Computed values

Calculations on Ag2TeS3 (space group Cc) with r²SCAN yield an ω_max of 367 cm^-1, a frequency of the highest longitudinal optical (LO) mode at the Γ point of 367 cm^-1, a centroid of the phonon DOS of 151 cm^-1, a θD (from mean phonon frequency) of 289 K, a maximum phonon gap of 61 cm^-1 and a vibrational energy at 0 K of 28.0 meV per atom.
With r²SCAN+rVV10, we obtain for K2PdSe2 (space group Immm) an ω_max of 248 cm^-1, a frequency of the highest longitudinal optical (LO) mode at the Γ point of 248 cm^-1, a centroid of the phonon DOS of 130 cm^-1, a θD (from mean phonon frequency) of 250 K, a maximum phonon gap of 19 cm^-1 and a vibrational energy at 0 K of 24.2 meV per atom.
With r²SCAN, we obtain for X1-Y2SiO5 an ω_max of 1074 cm^-1, a frequency of the highest longitudinal optical (LO) mode at the Γ point of 1068 cm^-1, a centroid of the phonon DOS of 411 cm^-1, a θD (from mean phonon frequency) of 788 K, a maximum phonon gap of 243 cm^-1 and a vibrational energy at 0 K of 76.4 meV per atom.
Calculations on Mn4Al3 (space group #12) with r²SCAN yield an ω_max of 347 cm^-1, a centroid of the phonon DOS of 212 cm^-1, a θD (from mean phonon frequency) of 407 K, a maximum phonon gap of 0 cm^-1, a vibrational energy at 0 K of 39.4 meV per atom and a specific heat capacity at constant volume cV (T = 298 K) of 0.528 J/g·K.
With r²SCAN+rVV10, we obtain for cotunnite-type SnCl2 an ω_max of 260 cm^-1, a frequency of the highest longitudinal optical (LO) mode at the Γ point of 260 cm^-1, a centroid of the phonon DOS of 121 cm^-1, a θD (from mean phonon frequency) of 232 K, a maximum phonon gap of 0 cm^-1 and a vibrational energy at 0 K of 22.5 meV per atom.
Calculations on MnF2 (space group #205) with r²SCAN+U yield an ω_max of 473 cm^-1, a frequency of the highest longitudinal optical (LO) mode at the Γ point of 473 cm^-1, a centroid of the phonon DOS of 241 cm^-1, a θD (from mean phonon frequency) of 463 K, a maximum phonon gap of 36 cm^-1 and a vibrational energy at 0 K of 44.9 meV per atom. Experiment gives MnF2 (rutile, P42/mnm) a Debye temperature of 397.5 K (298 K, from elastic constants, from Hill average sound velocities at room temperature, ultrasonic pulse).
With r²SCAN+rVV10, we obtain for NH4Gd(C2O4)2·H2O (space group #13) an ω_max of 3565 cm^-1, a frequency of the highest longitudinal optical (LO) mode at the Γ point of 3565 cm^-1, a centroid of the phonon DOS of 921 cm^-1, a θD (from mean phonon frequency) of 1767 K, a maximum phonon gap of 1422 cm^-1 and a vibrational energy at 0 K of 171.3 meV per atom.
With r²SCAN, we obtain for Ra2ScO3F (space group #107) an ω_max of 645 cm^-1, a frequency of the highest longitudinal optical (LO) mode at the Γ point of 583 cm^-1, a centroid of the phonon DOS of 238 cm^-1, a θD (from mean phonon frequency) of 456 K, a maximum phonon gap of 61 cm^-1 and a vibrational energy at 0 K of 44.2 meV per atom.
With r²SCAN, we obtain for TbCuS2 (space group #14) an ω_max of 329 cm^-1, a frequency of the highest longitudinal optical (LO) mode at the Γ point of 329 cm^-1, a centroid of the phonon DOS of 180 cm^-1, a θD (from mean phonon frequency) of 345 K, a maximum phonon gap of 15 cm^-1 and a vibrational energy at 0 K of 33.5 meV per atom.
Calculations on Pt2S3 (space group #166) with r²SCAN+rVV10 yield an ω_max of 364 cm^-1, a centroid of the phonon DOS of 236 cm^-1, a θD (from mean phonon frequency) of 452 K, a maximum phonon gap of 28 cm^-1, a vibrational energy at 0 K of 43.8 meV per atom and a specific heat capacity at constant volume cV (T = 298 K) of 0.227 J/g·K.
Calculations on KCr(SO4)2 (space group #147) with r²SCAN+U yield an ω_max of 1284 cm^-1, a centroid of the phonon DOS of 497 cm^-1, a θD (from mean phonon frequency) of 953 K, a maximum phonon gap of 333 cm^-1, a vibrational energy at 0 K of 92.4 meV per atom and a specific heat capacity at constant volume cV (T = 298 K) of 0.685 J/g·K.
With r²SCAN+rVV10, we obtain for In2Te5 (space group #87) an ω_max of 197 cm^-1, a centroid of the phonon DOS of 100 cm^-1, a θD (from mean phonon frequency) of 192 K, a maximum phonon gap of 8 cm^-1, a vibrational energy at 0 K of 18.6 meV per atom and a specific heat capacity at constant volume cV (T = 298 K) of 0.197 J/g·K.